Calculated properties

When Cr_Si in Si (charge -1, spin 3/2, about C3v symmetry, nucleus: Si with 4 Si at 2.33 to 2.36 Å, 4.01 Å from the atom with the most spin, mean of 3 alike) is calculated with DD-PBE0 on HSE06 geometries, the net spin on the atom (in its Voronoi cell) is 0.021 electrons.